DFT results

Reacted tricarbonyl(2,3-dimethylbutadiene)ruthenium (split into C8H10O2Ru (on Mo) and CO (on Mo)) on bare Mo(110) (coverage 0.89 per nm²) was studied in r2SCAN on r2SCAN+rVV10 geometries (remark: other products may be lower), where its work function Φ of the adsorbate/substrate system equals 4.05 eV.